## MgLaY (100) surface in I4mm, 9.4 Å thick film
PBEsol results
work function φ: 3.01 eV

## Y2Ni3B6 (010) surface in Cmmm, 8.6 Å thick film
LDA results
work function φ: 3.43 eV